Calculated properties

Pd substituting for one Ti atom at a depth of 1.8 Å in Si-terminated C54 TiSi₂(111), axes a < b < c by rev-vdW-DF2 (remark: this method missed its lab check on pure metals; the clean surface is partly reconstructed) → reaction energy ΔE for host + Pd(s) → Pd-substituted host + Ti(s) 1.22 eV, segregation energy relative to the equivalent site 4.7 Å below the surface (negative if this site is favored) -0.41 eV
clean cobalt (0001) surface, reaction HfCl4 → HfCl3* + Cl* at a full inhibitor layer of acetic acid (bound by AcOH → C2H3O2* + ½ H2; 6.8 per nm²), 1.47 nm² cell by optB88-vdW//r2SCAN+rVV10 (remark: not checked against measurements; from a constrained structure, not a true saddle; the inhibitors move aside, over an unknown barrier; the top may be a constrained point on the way into the layer) → transition-state energy referenced to the reactants at infinite separation -0.47 eV, shift of the transition-state energy by the inhibitor, inhibited less uninhibited surface, each at its best site 1.29 eV
the gas-phase dissociative electron attachment e⁻ + InHMeCl → InMeCl + H⁻ by PBE0-D3(BJ)//ωB97X-D3(BJ) (remark: not checked against measurements) → 0 K thermochemical limit for the reaction 2.17 eV
InGaZnO₄ (amorphous, quench rate = 270 K/ps), Zn atom (bonded to 3 O and 1 H; to 3 O without the defect; 1.89 Å from the defect) at an O vacancy holding two H (charge 0; as two H on metals; the missing O was bonded to 2 In and 1 Ga; nearest metals Ga at 1.8 Å, In at 2.3 Å, Zn at 2.8 Å, In at 2.9 Å and Zn at 3.5 Å) by HSE06 on r2SCAN geometries (remark: such values missed their lab check; a learned potential made the glass; includes a lasting rearrangement of the glass) → ⁶⁷Zn quadrupole coupling constant (C_Q) 44.5 MHz
native oxide of Co metal (wurtzite CoO(0001) model, 5.7 bridging OH groups per nm²), reaction MoO2Cl2 → MoO2Cl* + Cl*, 1.40 nm² cell by HSE06-D3(BJ)//r2SCAN+rVV10 (remark: r2SCAN+rVV10 missed its lab check on barriers; other bonds change too) → transition-state energy referenced to the reactants at infinite separation -2.57 eV
clean TiN(100) surface, reaction OctSH → C8H17S* + H* (by S-H scission, on the surface's metal atoms; OctSH = 1-octanethiol), 1.78 nm² cell, gas at 10 Pa by transition-state theory on rev-vdW-DF2//r2SCAN+rVV10 (remark: this method missed its lab check on sticking probabilities; a structure isn't fully relaxed; assumes that the H is carried off; crowded by its periodic images) → log10 of the net turnover frequency in s⁻¹ at 150 °C, neglecting competing reactions 4.3, log10 of the net turnover frequency in s⁻¹ at 250 °C, neglecting competing reactions 3.9, log10 of the net turnover frequency in s⁻¹ at 350 °C, neglecting competing reactions 3.2, log10 of the net turnover frequency in s⁻¹ at 450 °C, neglecting competing reactions 2.5
a free-standing (112) film of 8 cation layers cut from tetragonal (P42/nmc) Hf0.5Zr0.5O2, indexed on a 3.6 × 3.6 × 5.2 Å cell, Hf and Zr in alternate planes, with 1 × (3 O replaced by 2 N) on each face per 37 Å² cell by one-shot HSE06 on r2SCAN+rVV10 orbitals and geometries (remark: not checked against measurements) → bulk energy difference ΔE, parent phase minus monoclinic (P21/c) phase 125.9 meV per cation
hexagonal GaN, Cr atom occupying a Ga lattice site, charge +1, spin 1, about C3v symmetry, nucleus: N with 4 Ga at 1.94 to 1.95 Å, 3.75 Å from the atom with the most spin, mean of 6 alike by PBEsol on HSE06 geometries → ¹⁴N isotropic hyperfine coupling constant 0.64 MHz, ¹⁴N anisotropic hyperfine constant b (A∥ = a + 2b) 0.12 MHz, ¹⁴N quadrupole coupling constant e²qQ/h -0.10 MHz, local spin population from Voronoi analysis 0.003 electrons
amorphous In-Ga-Zn oxide (In:Ga:Zn = 5:1:3), O atom (bonded to 3 In and 1 Zn; 3.52 Å from the defect) at interstitial H (charge -1; as H on metal; nearest metals Zn at 1.7 Å, In at 2.0 Å, In at 3.0 Å, Zn at 3.1 Å and In at 3.5 Å) by r2SCAN (remark: not checked against measurements; a learned potential made the glass; usually not the lowest form at this charge; without the cell's charged background, about 0.2 eV higher per unit of positive charge; with the core hole its sign may differ) → O 1s binding energy shift in the initial-state approximation, relative to the O mean in the pristine film 0.07 eV, O 1s BE shift (initial state only, same atom, defective minus pristine) -0.20 eV
reaction Al(CH3CH(CH2)CH3)I* → AlI* + CH3CH(CH2)CH3* on Al-terminated θ-CuAl2(001) by rev-vdW-DF2 → d(Al–C) at the transition state for the bond being cleaved 2.88 Å, magnitude of the imaginary frequency at the transition state in the rigid-slab approximation 72 1/cm, ZPE correction to Ea,fwd -0.03 eV
[WO(OH)(H₂O)₄]2+ = [WO(OH)₂(H₂O)₃]+ + H+ (aqueous) by r2SCAN-D4/SMD//B3LYP-D4 with 12 explicit outer waters (remark: the same calculation in ωB97M-V/SMD missed its lab check; the method's mean absolute error on like measurements is 2.6 log units) → acidity constant pK_a at 25 °C -0.9
c-Si, substitutional Ce atom by r2SCAN (remark: may be far off, from a poor partition) → Bader charge on Ce for defect charge state q = +1 1.37 e, Bader charge on Ce for defect charge state q = 0 1.38 e, Bader charge on Ce for defect charge state q = -1 1.39 e
non-crystalline In–Ga–Zn oxide with [In]:[Ga]:[Zn] = 2:1:2, O atom (neighbours Zn at 2.05 Å (which has 4 O), Zn at 2.06 Å (4 O), In at 2.13 Å (5 O), In at 2.38 Å (5 O); 2.29 Å from the defect) at an O vacancy holding one H (charge +1; as H on metal; the missing O was bonded to 3 In and 1 Ga; nearest metals Ga at 1.8 Å, In at 2.4 Å, In at 2.5 Å, In at 2.5 Å and Ga at 3.6 Å) by r2SCAN (remark: not checked against measurements; a learned potential made the glass; without the cell's charged background, about 0.2 eV higher per unit of positive charge; with the core hole its sign may differ) → O 1s binding energy shift in the initial-state approximation, relative to the O mean in the pristine film 0.38 eV, O 1s BE shift (initial state only, same atom, defective minus pristine) 0.58 eV
diamond (C), Si–vacancy pair, in its lowest form at each charge by HSE06 → (−1/0) level relative to the valence band maximum 1.43 eV, linear pressure coefficient of ε(0/-1) − E_VBM -1 meV/GPa, pressure coefficient of the energy separation from the (0/-1) level up to the CBM 6 meV/GPa
Si–O bond cleavage in Si(OSiH₃)₂F-OSiH₃ (a cluster model of SiO₂) by NH₃ in aqueous solution, 3 further explicit waters, etchant at 1 mol/L, associative path by LC-ωPBE-D3(BJ)/SMD//B3LYP-D4 (remark: this method missed its lab check; the change with temperature is unreliable) → decadic logarithm of the Eyring–Polanyi rate per bond in s⁻¹ at 80 °C with etchant at 1 mol dm⁻³ -0.1
clean ruthenium (0001) surface, reaction Ru(dmbd)(CO)3 → C9H9O3Ru* + H* (by C-H scission; Ru(dmbd)(CO)3 = tricarbonyl(2,3-dimethylbutadiene)ruthenium) at a full inhibitor layer of butanal (bound by butanal → C4H7O* + ½ H2; 3.8 per nm²), 1.57 nm² cell by rev-vdW-DF2//r2SCAN+rVV10 (remark: not checked against measurements; a product has no bond to the surface, and might desorb; the inhibitors move aside, over an unknown barrier) → reaction energy before product desorption, relative to the separated reactants 0.69 eV
amorphous Si3N4 with 4.3 NH2 and 4.3 NH per nm², etch step (*N)3Si(NH2) + HF(g) → (*N)3SiF + NH3(g) (HF replacing NH2), at the Si that starts bonded to N at 1.72, N at 1.75, N at 1.77 and N at 1.77 Å, whose 1.72 Å bond breaks, 1.16 nm² cell by r2SCAN+rVV10 (remark: not checked against measurements; one patch of a glass that a learned potential made; one site of one small amorphous model; the surface is metastable, as it has a lower form) → adsorption energy of the pre-reaction complex (negative if exothermic) -1.01 eV
S substituting for Ni at the Σ5 (210)[001] symmetric tilt grain boundary in CsCl-type NiAl, 1.36 solute atoms per nm² by r2SCAN → d_min(S-Ni) 2.14 Å, d_min(S-Al) 2.36 Å, net atomic charge of the S solute from Bader analysis -1.48 e, grain boundary expansion relative to the clean boundary, measured along the boundary normal 0.08 Å
hydroxylated monoclinic HfO2(-111), with 2.3 terminal OH and 2.3 bridging OH per nm², Cl atom (in C3H7Cl2Si; bonded to Si, and to Hf of the surface) of reacted Si(nPr)Cl3 (split into C3H7Cl2Si (on Hf and O) and Cl (on Hf)), coverage 0.76 per nm² by r2SCAN ΔSCF on r2SCAN+rVV10 geometries (remark: its lab check passed, but had no case like this; other products may be lower) → BE(Cl 2p3/2) relative to E_vac of the surface prior to adsorption (single-line experimental calibration) 205.04 eV
wurtzite AlN (101̄0) slab model (space group P63mc, 3 cation layers, no substrate), bare by r2SCAN on r2SCAN+rVV10 geometries (remark: not checked against measurements; it may have no barrier to the lower form; only metastable) → specific surface energy (mean of both faces) 2.42 J m-2, energy relative to bulk wurtzite (P63mc) 777.2 meV per cation, absolute vacuum-level difference between the two surfaces 0.01 eV
fluorinated w-ZnO(101̄0) (11.9 F/nm²), reaction Zn* + 2 F* + 2 THF(g) → Zn vacancy + ZnF2(THF)2(g) at a top Zn atom (originally bonded to 4 F and 1 O), 1.34 nm² cell by r2SCAN+rVV10 (remark: not checked against measurements; the surface is metastable, as it has a lower form) → overall reaction energy per atom removed 1.01 eV
2,2,6,6-tetramethyl-3,5-heptanedione (enol) adsorbed on dried amorphous SiO2, with strained, exposed Si and 1.4 free OH per nm², coverage 0.34 per nm², intact by ωB97M-V//r2SCAN+rVV10 (remark: the same calculation in r2SCAN+rVV10 missed its lab check; one small patch, and a learned potential made the glass; the surface is metastable, as it has a lower form) → adsorption energy (negative if bound) -2.01 eV
aqueous-phase hydrolysis of the Al-O linkage by H₃O⁺ in the Al(OH)₂(H₂O)-OAl(OH)₂(H₂O) cluster representing Al₂O₃, 3 further explicit waters, etchant at 1 mol/L, hydrolysis by ωB97M-V/SMD//B3LYP-D4 (remark: this method missed its lab check; includes the metal's uptake of water; the metal may hold too few waters; forms with a further bridge, which can be much lower, were left out) → relative Gibbs energy of the pre-reactive complex (25 °C, separated reactants as zero) -46.8 kJ mol⁻¹, ΔG(separated reactants → TS) at 25 °C for Al–O rupture 8.1 kJ mol⁻¹, free energy of the product complex with respect to the isolated reactants at 25 °C -7.1 kJ mol⁻¹
polar orthorhombic ZrO₂ (space group 29) with cation-site Mg at 3.12% and compensating O vacancies on 1.56% of the O sublattice, (001) film at 0% biaxial strain, one quasi-random Zr31MgO63 cell, single domain, axis 1 the long one and 3 along the polarization as counted from fluorite by r2SCAN+rVV10 (remark: not checked against measurements) → elastic stiffness C11 357 GPa, elastic stiffness C22 375 GPa, elastic stiffness C33 374 GPa, elastic stiffness C23 124 GPa, elastic stiffness C13 107 GPa, elastic stiffness C12 139 GPa